crystal & space group & case & functional & remark & result \\
\hline
Ni4AgPdSn8 & C2/m, #12 & - & DFT (r2SCAN) & - & DOS within ~0.4 eV of EF 0.337 states/eV per atom \\
HfMo5 & Cmmm, #65 & - & WC & - & DOS within ~0.2 eV of EF 0.479 states/eV per atom \\
SnI3F & Pnma & at 4.5 GPa & r2SCAN+D3(BJ) & - & CBM effective mass 0.33 m0 \\
La6IrO12 & R-3, #148 & ε_biax = +2% in the (0001) plane & hybrid DFT (HSE06) & doubtful: the run may have ended in a false, metastable or unconverged electronic or spin state & maximum local spin moment 0.627 μB; median photon energy of the optical transitions 6.367 eV \\